Calculated properties

We ran r2SCAN + T-matrix and Boltzmann transport on Cl on As's site in zinc-blende AlAs in F-43m (charge +2, no free-carrier scattering, 1e20 defects/cm³, 300 K, relaxation-time approximation) (remark: this method missed its lab check on dopants that give free carriers; the defect's scattering is probably a little low; rough, as an atom is too loosely held to be harmonic) and found that its phonon frequency at 50% cumulative lattice thermal conductivity is 2.7 THz and its cutoff phonon mean free path for 50% accumulation of κ_lat is 61 nm.
We ran PBEsol (partly with r2SCAN force constants) + T-matrix and Boltzmann transport on Cl substituting for N in cubic boron nitride (q = +2, defect density 1×10²⁰ cm⁻³, RTA at 300 K, without phonon-carrier scattering) (remark: the same calculation in r2SCAN missed its lab check on dopants that give free carriers; the defect's scattering is probably a little low; from a small supercell, whose images affect the defect strongly) and found that its phonon frequency at 50% cumulative lattice thermal conductivity is 6.9 THz and its cutoff phonon mean free path for 50% accumulation of κ_lat is 470 nm.
We ran PBEsol (partly with r2SCAN force constants) + T-matrix and Boltzmann transport on C on O's site in monoclinic HfO2 in P21/c (threefold O site, charge -2, no free-carrier scattering, 1e20 defects/cm³, 300 K, relaxation-time approximation) (remark: the same calculation in r2SCAN missed its lab check on dopants that give free carriers; the defect's scattering is probably a little low; the host's anharmonic force constants fit less well than usual) and found that its phonon frequency at 50% cumulative lattice thermal conductivity is 2.1 THz and its cutoff phonon mean free path for 50% accumulation of κ_lat is 38 nm.
When Mg substituting for B in c-boron phosphide (q = -1, defect density 1×10²⁰ cm⁻³, RTA at 300 K, without phonon-carrier scattering) is calculated with PBEsol (partly with r2SCAN force constants) + T-matrix and Boltzmann transport (remark: the same calculation in r2SCAN missed its lab check on dopants that give free carriers), the phonon frequency at 50% cumulative lattice thermal conductivity is 2.8 THz and the cutoff phonon mean free path for 50% accumulation of κ_lat is 840 nm.
We ran PBEsol (partly with r2SCAN force constants) + T-matrix and Boltzmann transport on As substituting for Ga in corundum-type gallium(III) oxide (q = +2, defect density 1×10²⁰ cm⁻³, RTA at 300 K, without phonon-carrier scattering) (remark: the same calculation in r2SCAN missed its lab check on dopants that give free carriers; the defect's scattering is probably a little low) and found that its phonon frequency at 50% cumulative lattice thermal conductivity is 2.4 THz and its cutoff phonon mean free path for 50% accumulation of κ_lat is 65 nm.
When Cr on Zn's site in ZnInGaO4 in R3m (ordered model, charge +2, 2 unpaired electrons, no free-carrier scattering, 1e20 defects/cm³, 300 K, relaxation-time approximation) is calculated with PBEsol (partly with r2SCAN force constants) + T-matrix and Boltzmann transport (remark: the same calculation in r2SCAN missed its lab check on dopants that give free carriers; the defect's scattering is probably a little low; leaves out scattering by the defect's spin or reorientation; the real, disordered material conducts heat much less well), the phonon frequency at 50% cumulative lattice thermal conductivity is 1.4 THz and the cutoff phonon mean free path for 50% accumulation of κ_lat is 230 nm.
We ran r2SCAN + T-matrix and Boltzmann transport on Fe at an interstitial site in carbon in Fd-3m (q = -2, defect density 1×10²⁰ cm⁻³, RTA at 300 K, without phonon-carrier scattering) (remark: this method missed its lab check on dopants that give free carriers) and found that its phonon frequency at 50% cumulative lattice thermal conductivity is 3.8 THz and its cutoff phonon mean free path for 50% accumulation of κ_lat is 2000 nm.
We ran PBEsol (partly with r2SCAN force constants) + T-matrix and Boltzmann transport on a substitutional Br impurity in diamond-cubic germanium in Fd-3m (q = +1, defect density 1×10²⁰ cm⁻³, RTA at 300 K, without phonon-carrier scattering) (remark: the same calculation in r2SCAN missed its lab check on dopants that give free carriers; rough, as its electronic state depends on the k-points; the host's gap nearly or wholly closes in this functional) and found that its phonon frequency at 50% cumulative lattice thermal conductivity is 0.82 THz and its cutoff phonon mean free path for 50% accumulation of κ_lat is 870 nm.
When interstitial Cu in zinc-blende GeSi in F-43m (ordered model, charge +1, no free-carrier scattering, 1e20 defects/cm³, 300 K, relaxation-time approximation) is calculated with r2SCAN + T-matrix and Boltzmann transport (remark: this method missed its lab check on dopants that give free carriers; the real, disordered material conducts heat much less well; rough, as an atom is too loosely held to be harmonic), the phonon frequency at 50% cumulative lattice thermal conductivity is 2.2 THz and the cutoff phonon mean free path for 50% accumulation of κ_lat is 180 nm.
When Ru on In's site in zinc-blende InP in F-43m (charge +1, no free-carrier scattering, 1e20 defects/cm³, 300 K, relaxation-time approximation) is calculated with PBEsol (partly with r2SCAN force constants) + T-matrix and Boltzmann transport (remark: the same calculation in r2SCAN missed its lab check on dopants that give free carriers; the defect's scattering is probably a little low; from a small supercell, whose images affect the defect strongly), the phonon frequency at 50% cumulative lattice thermal conductivity is 1.2 THz and the cutoff phonon mean free path for 50% accumulation of κ_lat is 570 nm.
When Pd substituting for In in c-indium(III) oxide (In(S6) site, q = +1, without phonon-carrier scattering, n_def = 1e20 cm⁻³, T = 300 K, RTA) is calculated with PBEsol (partly with r2SCAN force constants) + T-matrix and Boltzmann transport (remark: the same calculation in r2SCAN missed its lab check on dopants that give free carriers; the defect's scattering is probably a little low), the phonon frequency at 50% cumulative lattice thermal conductivity is 1.5 THz and the cutoff phonon mean free path for 50% accumulation of κ_lat is 120 nm.
We ran HSE06 (partly with r2SCAN force constants) + T-matrix and Boltzmann transport on B substituting for N in w-aluminum nitride (q = -2, defect density 1×10²⁰ cm⁻³, RTA at 300 K, without phonon-carrier scattering) (remark: the same calculation in r2SCAN missed its lab check on dopants that give free carriers; the defect's scattering is probably a little low; the change in the bonds probably reaches beyond the atoms calculated) and found that its phonon frequency at 50% cumulative lattice thermal conductivity is 3.7 THz and its cutoff phonon mean free path for 50% accumulation of κ_lat is 380 nm.
When Sb substituting for Mg in periclase (magnesia) (q = +1, defect density 1×10²⁰ cm⁻³, RTA at 300 K, without phonon-carrier scattering) is calculated with HSE06 (partly with r2SCAN force constants) + T-matrix and Boltzmann transport (remark: the same calculation in r2SCAN missed its lab check on dopants that give free carriers; the defect's scattering is probably a little low), the phonon frequency at 50% cumulative lattice thermal conductivity is 6.1 THz and the cutoff phonon mean free path for 50% accumulation of κ_lat is 23 nm.
We ran HSE06 (partly with r2SCAN force constants) + T-matrix and Boltzmann transport on Gd on C's site in 3C-SiC in F-43m (charge +3, Gd relaxed off the site, no free-carrier scattering, 1e20 defects/cm³, 300 K, relaxation-time approximation) (remark: the same calculation in r2SCAN missed its lab check on dopants that give free carriers; the defect's scattering is probably a little low; may not be converged in the phonon mesh; from a small supercell, whose images affect the defect strongly) and found that its phonon frequency at 50% cumulative lattice thermal conductivity is 5.8 THz and its cutoff phonon mean free path for 50% accumulation of κ_lat is 56 nm.
When C substituting for As in c-boron arsenide (q = -1, defect density 1×10²⁰ cm⁻³, RTA at 300 K, without phonon-carrier scattering) is calculated with PBEsol (partly with r2SCAN force constants) + T-matrix and Boltzmann transport (remark: the same calculation in r2SCAN missed its lab check on dopants that give free carriers; from a small supercell, whose images affect the defect strongly), the phonon frequency at 50% cumulative lattice thermal conductivity is 3.4 THz and the cutoff phonon mean free path for 50% accumulation of κ_lat is 370 nm.
When H substituting for P in 3C-gallium(III) phosphide (RTA at 300 K, 1×10²⁰ cm⁻³ defects in the +2 charge state, H displaced from the lattice site on relaxation, without phonon–carrier scattering) is calculated with PBEsol (partly with r2SCAN force constants) + T-matrix and Boltzmann transport (remark: the same calculation in r2SCAN missed its lab check on dopants that give free carriers; the defect's scattering is probably a little low; rough, as an atom is too loosely held to be harmonic), the phonon frequency at 50% cumulative lattice thermal conductivity is 1.3 THz and the cutoff phonon mean free path for 50% accumulation of κ_lat is 68 nm.
When C substituting for O in corundum (aluminum oxide) (defect charge +4, off-center C resembling an interstitial next to a vacancy, scattering by free carriers excluded, 1e20 defects per cm³, at 300 K within the RTA) is calculated with HSE06 (partly with r2SCAN force constants) + T-matrix and Boltzmann transport (remark: the same calculation in r2SCAN missed its lab check on dopants that give free carriers; the defect's scattering is probably a little low), the phonon frequency at 50% cumulative lattice thermal conductivity is 3.6 THz and the cutoff phonon mean free path for 50% accumulation of κ_lat is 72 nm.
When Ga on Al's site in AlSb in F-43m (neutral, 1e20 defects/cm³, 300 K, relaxation-time approximation) is calculated with PBEsol (partly with r2SCAN force constants) + T-matrix and Boltzmann transport (remark: the same calculation in r2SCAN missed its lab check), the phonon frequency at 50% cumulative lattice thermal conductivity is 1.2 THz and the cutoff phonon mean free path for 50% accumulation of κ_lat is 400 nm.
We ran r2SCAN + T-matrix and Boltzmann transport on the arsenic monovacancy (V_As) in ZB gallium(III) arsenide (q = +3, defect density 1×10²⁰ cm⁻³, RTA at 300 K, without phonon-carrier scattering) (remark: this method missed its lab check on dopants that give free carriers; the defect's scattering is probably a little low; a lower structure may have been missed; this charge state may not be the stable one) and found that its phonon frequency at 50% cumulative lattice thermal conductivity is 1.3 THz and its cutoff phonon mean free path for 50% accumulation of κ_lat is 130 nm.
We ran r2SCAN + T-matrix and Boltzmann transport on Au substituting for Ga in hexagonal gallium(III) nitride (charge state +1, 3 unpaired electrons, free-carrier scattering neglected, defect concentration 1 × 10²⁰ cm⁻³, T = 300 K, RTA) (remark: this method missed its lab check on dopants that give free carriers; the defect's scattering is probably a little low; leaves out scattering by the defect's spin or reorientation) and found that its phonon frequency at 50% cumulative lattice thermal conductivity is 3.4 THz and its cutoff phonon mean free path for 50% accumulation of κ_lat is 140 nm.
When a substitutional Zr impurity in diamond cubic silicon (neutral charge state, relaxed off-site Zr, defect density 1e20 cm^-3, relaxation time approximation at 300 K) is calculated with r2SCAN + T-matrix and Boltzmann transport (remark: this method missed its lab check), the phonon frequency at 50% cumulative lattice thermal conductivity is 1.2 THz and the cutoff phonon mean free path for 50% accumulation of κ_lat is 2000 nm.
When Mg substituting for Al in zinc blende aluminium phosphide (q = -1, defect density 1×10²⁰ cm⁻³, RTA at 300 K, without phonon-carrier scattering) is calculated with HSE06 (partly with r2SCAN force constants) + T-matrix and Boltzmann transport (remark: the same calculation in r2SCAN missed its lab check on dopants that give free carriers; the defect's scattering is probably a little low), the phonon frequency at 50% cumulative lattice thermal conductivity is 2.6 THz and the cutoff phonon mean free path for 50% accumulation of κ_lat is 280 nm.